Calculated properties

Q: What does HISS give for Rh2Pd2SbAs in P4mm, No. 99?
A: The calculated band gap is 0.00 eV.

Q: What does HSE06 give for Ir3RuO8 in Immm, No. 71 (uniaxial [100] strain of +3%)?
A: The calculated band gap is 0.00 eV.

Q: What does HSE06 give for AgCNTe in Pnnm?
A: The calculated band gap is 2.82 eV.

Task: estimate the HSEsol result for L21 TiPd2Al.
Answer: calculated band gap 0.00 eV

Q: What does HSE06 give for Ba2ZnBi2 in Cmc21, No. 36 (in the unit cell of Ba2CdBi2)?
A: The calculated band gap is 0.28 eV.

Q: What does rVV10 give for C12H6Se6 in C2/c?
A: The calculated band gap is 0.84 eV.

Task: estimate the PBEsol result for RhPt3 in Pm-3m (+2.4% biaxial strain in the (001) plane, other dimensions held).
Answer: calculated band gap 0.00 eV

Task: estimate the HSE06 result for ScAgHfSe4 in Imma, No. 74.
Answer: calculated band gap 1.12 eV

Task: estimate the HSE06+D3(BJ) result for C14H4Se12 in P-1, No. 2.
Answer: calculated band gap 1.69 eV

Q: What does PBEsol give for Au3AlSbAs in P21/m?
A: The calculated band gap is 0.00 eV.

Task: estimate the PBEsol result for MgAu2GeSe4 in I-42m.
Answer: calculated band gap 0.00 eV

Q: What does GW (G₀W₀@r²SCAN) give for MgCd6ZnS8 in P-42m, No. 111?
A: The calculated band gap is 2.64 eV.

Q: What does r²SCAN give for Na6CrS4 in P63mc, No. 186 (antiferromagnetic order between adjacent (0001) planes)?
A: The calculated band gap is 0.32 eV.

Q: What does HSE06 give for TlMgSbBr6 in P312, No. 149 (at a pressure of 1 GPa)?
A: The calculated band gap is 3.28 eV.

Q: What does GW (G₀W₀@HSE06) give for Al2GeSe in I-42d (at 4 GPa)?
A: The calculated band gap is 1.92 eV.

Q: What does PBEsol+DMFT give for ferberite (FeWO4) in P2/c (+0.75% biaxial strain in the (001) plane)?
A: The calculated band gap is 1.50 eV.

Q: What does HSE12s give for Ca4Sb2S in I-42d (-0.5% biaxial strain in the (001) plane)?
A: The calculated band gap is 1.66 eV.

Task: estimate the HSE06 result for Pd4CoNiIn6 in I4/mmm, No. 139.
Answer: calculated band gap 0.00 eV

Q: What does mTASK give for SiBi4Se7 in P-3m1 (-1.5% biaxial strain in the (0001) plane)?
A: The calculated band gap is 1.11 eV.

Q: What does M06-SX give for ZrPt2S2Se4 in Cm, No. 8?
A: The calculated band gap is 1.53 eV.

Experimentally, Ar (solid) has a band gap of 14.2 eV (ionization to conduction band bottom).
Q: What does DD-r²SCANH give for body-centered cubic argon?
A: The calculated band gap is 14.46 eV.

Task: estimate the evGW0@PBEsol result for beta-acetonitrile (methyl cyanide).
Answer: calculated band gap 11.10 eV

Q: What does rVV10 give for C34H28N4 in C2/m, No. 12 (at a pressure of 1.5 GPa)?
A: The calculated band gap is 0.85 eV.

Task: estimate the HSE06 result for LiLuS2 in R-3m (-3% biaxial strain in the (0001) plane).
Answer: calculated band gap 2.69 eV